DFT results

When NaP2SbSe6 [C2] is calculated with MACE-MPA-0+D3(BJ) (machine-learned potential), the E_form is -0.4 eV atom⁻¹.
When NaGe2N3 [Cmc21] (-0.75% uniaxial strain along [010]) is calculated with DFT-PBE, the E_strain is 0.419 meV/atom and the uniaxial normal stress (compression negative) is -1.461 GPa.